First-principles data

crystal & system & functional & valence band maximum below the vacuum level [eV] \\
\hline
GeSe & free-standing 2D crystal, uniaxial Δa/a_0 = +2.4%, with a the shortest lattice vector & PBEsol & 4.4 \\